Simulation summary

Pd₂₀La₃Si₆ [Fm-3m] was studied in r²SCAN, where its net moment equals 0.00 μB/atom.

Within r²SCAN, Pd₃Sc₅ [P4/mmm] is found to have a net moment of 0.34 μB/atom.

Within r2SCAN+rVV10, Al₂Zn₃S₆ [R3] is found to have a net moment of 0.00 μB/atom.

Within r²SCAN, Y₅S₇ [C2/m] is found to have a net moment of 0.00 μB/atom.